| Crystal | Symmetry | Theory | Remark | Energy of mixing from GeSi2N4 and HfSi2N4 in the Pm structure [meV/atom] |
|---|---|---|---|---|
| HfGeSi4N8 | Pm, monoclinic | optB86b-vdW | doubtful: it includes the strain energy of another functional's geometry | 22.21 |